We ran GGA-PBEsol on tetragonal InAgSe2 [P4/nmm, tetragonal] (biaxially strained by -1.5% in the (001) plane) and found that its out-of-plane strain ε⊥ for the (001) orientation is 3.082 %.